amorphous In-Ga-Zn oxide (In:Ga:Zn = 2:3:1), O atom (bonded to 1 In, 1 Ga and 1 Zn; 3.45 Å from the defect) at an O vacancy (charge +2; the missing O was bonded to 2 Ga and 1 Zn; nearest metals Zn at 2.2 Å, In at 2.5 Å, Ga at 2.7 Å, Ga at 3.0 Å and Zn at 3.2 Å); HSE06 on r2SCAN geometries (remark: such values missed their lab check; a learned potential made the glass); NQCC C_Q for ¹⁷O -2.48 MHz
NiAl (#221), randomly distributed substitutional Pd on Ni sites, concentration 12% on the nickel sublattice, 6.1 per 100 sites overall; PBEsol; root-mean-square displacement of atoms from their ideal lattice positions 0.05 angstrom; greatest principal strain in any simulation cell with respect to the perfect crystal of equal volume, uncertain by ≤2 points 0.2 %
amorphous In-Ga-O with In:Ga = 2:1, O atom (bonded to 1 In and 2 Ga at 1.83 to 2.21 Å), quenched sample no. 4, free of defects; LAK on r2SCAN geometries (remark: such values missed their lab check; a learned potential made the glass); NQCC C_Q for ¹⁷O 4.53 MHz
the reaction SiH3N(CH3)2* → N(CH3)2* + SiH3* on Si-terminated C54-TiSi2(111) precovered with 3.9 (Cp) per nm², 1.82 nm² cell; harmonic transition-state theory on optB88-vdW//rev-vdW-DF2 (remark: the same calculation in rev-vdW-DF2 missed its lab check on clean surfaces' barriers; the layer has a lower arrangement that the search missed; the surface itself rearranges; the layer rearranges into a higher form than its reference, and a lower one may exist; getting through the layer probably has a higher barrier; may be too fast, as any rise to the separated fragments isn't counted); common logarithm of the reaction probability per surface collision from the gas phase at 300 °C, layer blocking not included -12.1
Si self-diffusion along the Σ19 (331)[1-10] symmetric tilt grain boundary in diamond-cubic Si, charge 0; PBEsol (remark: not checked against measurements); activation energy Q for diffusion parallel to [11-6], incl. any defect formation 3.42 eV
precursor complex in the gas-phase ligand metathesis of SiH2(OCH3)2 with AlH3 giving SiH3OCH3 and AlH2(CH3O), in the singlet electronic state; r2SCAN-D4//ωB97X-D3(BJ) (remark: not checked against measurements); enthalpy at 298 K with respect to the infinitely separated reactants -95.1 kJ mol⁻¹
TaSi2 (#180), chromium substitutional on silicon (CrSi); PBEsol on r2SCAN geometries (remark: not checked against measurements); solution energy of Cr relative to bulk Cr and bulk Si 2.01 eV
the reaction Ir(MeCp)(cod)* → Ir(cod)* + (MeCp)* on Ir(111) precovered with 1.2 (MeCp) per nm², 1.61 nm² cell, cod: 1,5-cyclooctadiene; harmonic transition-state theory on RPBE//rev-vdW-DF2 (remark: the path may rise further; only an estimate, as no saddle converged; may be too fast, as any rise to the separated fragments isn't counted; the reactant is unbound in this method, so this means little); decadic logarithm of the forward rate coefficient in s⁻¹ at 200 °C -8.7; decadic logarithm of the forward rate coefficient in s⁻¹ at 300 °C -5.0; decadic logarithm of the forward rate coefficient in s⁻¹ at 400 °C -2.4
amorphous 1:3:6 indium-gallium-zinc oxide, Zn atom (bonded to 5 O; 2.69 Å from the defect) at an O vacancy holding two H (charge +2; as one H on metal and a hydroxyl; the missing O was bonded to 3 In and 1 Zn; nearest metals In at 2.2 Å, In at 2.4 Å, Zn at 2.5 Å, In at 3.1 Å and In at 3.2 Å); r²SCAN (remark: such values missed their lab check; a learned potential made the glass); ⁶⁷Zn NQCC (C_Q) 17.3 MHz; electric field gradient asymmetry parameter 0.46
α-cristobalite SiO2(101) with 4.9 single silanols per nm², band of the rock of CH2 bonded to C and N (mixed with the rock of CH3 bonded to C; the higher in wavenumber of 2 such; one mode per cell) at the reacting site after the step O-SiMe3* + SiH2(NEt2)2 → O-SiH2(NEt2)* + SiMe3(NEt2) (earlier: SiMe3(NMe2) binds at O-H and loses NMe2 as HNMe2), 1.6 nm² cell; rev-vdW-DF2 (remark: not checked against measurements; the product may have lower forms); surface-normal component of the infrared intensity per cell 5.5 km/mol
amorphous In-Zn-O with In:Zn = 2:1, O atom (neighbours Zn at 2.03 Å (which has 4 O), Zn at 2.10 Å (5 O), In at 2.10 Å (5 O), In at 2.10 Å (6 O)), non-defective cell, melt-quench realization 1, spectrum broadened by 1 eV, photon energies calibrated using the experimental ZnO peak; r2SCAN with half a core hole (remark: such values missed their lab check; a learned potential made the glass); rising-edge energy at 0.25 Mb in the O K-edge absorption spectrum 531.08 eV; centroid energy of the O K-edge absorption spectrum between 528 and 548 eV 538.86 eV; O K-edge XAS peak position (1st of 3 peaks) 533.2 eV; energy position of oxygen K-edge XANES peak 2 of 3 538.4 eV; hν at O K-edge XAS peak 3 of 3 541.1 eV
rutile TiO2 supercell (8 formula units) containing 1 oxygen vacancy and 2 Sc substituting for Ti, lowest-energy arrangement considered, (101) film with in-plane lattice parameters fixed to those of IrO2, SG P1, axes as in ideal rutile; r2SCAN+rVV10 (remark: not checked against measurements; the film keeps a shear from its dopants' order); lattice parameter a 4.637 angstrom; unit-cell edge length b 4.477 angstrom; lattice parameter c 3.077 angstrom
MoC (#187), germanium diffusing by the vacancy mechanism, substitutional on the C site, paired with V_C; RPBE on r2SCAN geometries (remark: not checked against measurements; activation energies built on it missed their lab check); migration barrier within the (001) plane 2.58 eV; upper bound on the migration barrier for three-dimensional diffusion 4.75 eV; highest saddle-point energy for solute jumps, relative to the most stable solute–vacancy pair 2.32 eV
shorted metal-ferroelectric-metal structure of Pca2_1 HfO2(111) with Ru(0001) as top and bottom electrodes, 6 cation planes thick, hcp Ru strained to fit the film, abrupt single-domain model, polarization counted from cubic fluorite, with 1/2 O removed and 1/2 N added for each outermost cation at its top interface, polarized away from the top interface; RPBE on r2SCAN+rVV10 geometries (remark: not checked against measurements); through-thickness electric field in the film (positive along P, negative against it) 1.9 MV/cm
amorphous In-Ga-O with In:Ga = 1:5, O atom (bonded to 3 Ga; 3.12 Å from the defect) at an O vacancy holding one H (charge -1; as H on metal; the missing O was bonded to 1 In and 2 Ga; nearest metals Ga at 1.3 Å, Ga at 2.0 Å, In at 2.2 Å, Ga at 3.5 Å and Ga at 3.6 Å); HSE06 on r2SCAN geometries (remark: such values missed their lab check; a learned potential made the glass; metals trap two of the electrons, and in HSE06 such forms are almost never as stable as charge +1); NQCC C_Q for ¹⁷O 4.82 MHz
hexagonal La2O3 (#164), hafnium substitutional on lanthanum next to a lanthanum vacancy (HfLa–VLa), charge -1, spin 1/2, about C1 symmetry, nucleus: La with 7 O at 2.32 to 2.89 Å, 2.65 Å from the atom with the most spin; HSE06 (remark: this charge is never the stable one; not fully relaxed); N↑ − N↓ in the atom's Voronoi cell -0.003 electrons; d-orbital spin population in the atom's PAW sphere -0.001 electrons